ruthenium(III) iodide (RuI3) in R-3 by r2SCAN+rVV10 -> formation energy -0.1 eV/atom [measured: RuI3 (phase not stated): formation enthalpy -65.7 kJ/mol, or -0.17 eV/atom (298 K)]
BaIn2O4 in Fd-3m by r²SCAN -> formation energy -2.1 eV/atom
Zr6Fe5Co in Immm by r²SCAN -> formation energy -0.1 eV/atom
FeNi6Zn5 in Cmmm by r²SCAN -> formation energy -0.2 eV/atom
YAgAl4Ge2 in R-3m by r²SCAN -> formation energy -0.3 eV/atom
Ba2GaSi in Amm2 by r²SCAN -> formation energy -0.5 eV/atom
C14H8CdN4O4 in P21/c by r2SCAN+rVV10 -> formation energy -0.2 eV/atom
Sr3MgMn2O7 in Pmm2 by r2SCAN+U -> formation energy -2.7 eV/atom
ordered LaAs0.2P0.8 in Immm by r2SCAN+rVV10 -> formation energy -1.8 eV/atom
La2AgSn in P4/mmm by r²SCAN -> formation energy -0.6 eV/atom
TiTaWIr in F-43m by r²SCAN -> formation energy -0.5 eV/atom
Cs3Pa2S7 in Cmmm by r2SCAN+rVV10 -> formation energy -1.7 eV/atom
elpasolite Cs2LiEuCl6 by r2SCAN+rVV10 -> formation energy -2.4 eV/atom
ScIrSn in P-62m by r²SCAN -> formation energy -0.9 eV/atom
Ca2Pd3CuGe4 in P-4m2 by r²SCAN -> formation energy -0.6 eV/atom
Mo2SiP in Imm2 by r²SCAN -> formation energy -0.5 eV/atom
CaAu3Ga3 in P21/m by r²SCAN -> formation energy -0.5 eV/atom
scheelite gadolinium vanadate by r²SCAN -> formation energy -3.2 eV/atom
C8H4BrN2OTl in P21/c by r2SCAN+rVV10 -> formation energy 0.1 eV/atom
Mn2ZnGa2 in C2/m by r²SCAN -> formation energy 0.0 eV/atom
Sr6Au5Sb in Immm by r²SCAN -> formation energy -0.8 eV/atom
Sr4Fe2WMoO12 in P-1 by r2SCAN+U -> formation energy -2.6 eV/atom
La3Pd3Zn in Cmcm by r²SCAN -> formation energy -0.7 eV/atom
Tl3Y2PuTe6 in C2/m by r2SCAN+rVV10 -> formation energy -1.2 eV/atom